{"compound": "Mo3Si", "space_group": "Pm-3n, No. 223", "system": "point defect B_i, other low-energy B position, 5 Mo + 2 Si coordination, distance to nearest ideal Mo site 1.51 Å", "method": "r2SCAN", "ħω_min of the three B normal modes (frozen host) [meV]": 42, "B vibrational energy ħω (middle of three modes, frozen host lattice) [meV]": 59, "highest B vibrational frequency ħω in the rigid-lattice approximation [meV]": 125}
{"compound": "Ti2AlN", "space_group": "P63/mmc", "system": "B migration by the interstitial mechanism, at the highest saddle for diffusion in three dimensions, B next to 2 N", "method": "r2SCAN", "ħω of B (softer of two modes perpendicular to the path, fixed host) [meV]": 105, "higher vibrational energy ħω of B perpendicular to the migration path (host atoms fixed) [meV]": 134}